Calculated properties

RbLi2YCl6 in R-3 | DFT-PBEsol | volume 28.4 Å³ per atom
Cd₂Si₂P₃Bi in #5 | MACE-MPA-0 (machine-learned potential) (remark: without LO-TO splitting) | top optical phonon 411 cm⁻¹